Computed values

Compound & Symmetry & Case & Method & Remark & Specific surface energy [J/m²] \\
\hline
rhombohedral Co₉Sc₂Th (10-10) & R-3m & - & DFT-r2SCAN & - & 1.97 \\
Sc3TaOs4 & Im-3m & (211) surface & DFT-r2SCAN & - & 2.73 \\
In3GaBi4 & P-43m & (311) surface & r2SCAN+rVV10 & - & 0.49 \\
Ti3W2O12 & Pbcn & (010) surface & DFT-r2SCAN & perhaps lowered by a distortion & 0.72 \\
orthorhombic ZrHfO (100) & Pmn2₁ & - & DFT-r2SCAN & - & 1.92 \\
CuInSnSe4 & I-4 & (213) surface & r2SCAN+rVV10 & may be polar & 0.60 \\
CuCd2GaTe4 & I-42m & (110) surface & r2SCAN+rVV10 & - & 0.42 \\
Hf2S & P63/mmc & (20-21) surface & DFT-r2SCAN & - & 1.89 \\
orthorhombic Ga₅Pd₃Er₂ (041) & Cmc2₁ & - & DFT-r2SCAN & - & 1.27 \\
Ti4Ni4Si7 & I4/mmm & (312) surface, no spin & DFT-r2SCAN & - & 1.92 \\
orthorhombic PtPb₂O₆ (101) & Pnnm & - & DFT-r2SCAN & - & 1.16 \\
monoclinic barium superoxide (100) & C2/c & - & r2SCAN+rVV10 & - & 0.39 \\